Calculated properties

ZrB (Cmcm) by r2SCAN-L → N(E) within ~0.2 eV of E_F 0.717 states/eV per atom, avg. Fermi velocity v_F 3.532 10⁵ m/s